DFT results

Crystal; Symmetry; Theory; Remark; Formation energy [eV/atom]
hexagonal Bi2Hf6Sn; No. 190; PET-MAD-S 1.6 (machine-learned potential); -; -0.18
Co3GeTe4; I-42m; DFT (PBEsol); -; 0.15
monoclinic MgSe3SiTeTl2; No. 8; DFT-LDA; doubtful: it includes the strain energy of another functional's geometry; -0.58
tetragonal BaBiFSe2; No. 129; DFT-LDA; doubtful: it includes the strain energy of another functional's geometry; -1.82
MnFe; R-3m; DFT (PBEsol); -; 0.03
monoclinic Cu2GeHgSeTe3; No. 8; rSCAN; doubtful: it includes the strain energy of another functional's geometry; -0.18
rhombohedral AgBr7In2; No. 166; r2SCAN meta-GGA; -; -0.67
tetragonal Ba2Na3Se2Te2; No. 139; HSE06 hybrid DFT; doubtful: it includes the strain energy of another functional's geometry; -1.22